First-principles data

NiCp(NO) adsorbed on Ni/Si-terminated NiSi(111) precovered with 7.8 Ni per nm², simulation cell of 1.16 nm² in the surface plane
functional: rev-vdW-DF2
d<sub>min</sub>(Ni–Si), adsorbate Ni to surface Si: 2.25 Å
shortest bond between an Ni atom of the adsorbate and an Ni atom of the surface: 2.51 Å
d<sub>min</sub>(C–Ni), adsorbate C to surface Ni: 2.03 Å
d<sub>min</sub>(N–Ni), adsorbate N to surface Ni: 1.89 Å
longest nickel-carbon bond length in the adsorbate: 2.15 Å
longest C-C bond length in the adsorbate: 1.46 Å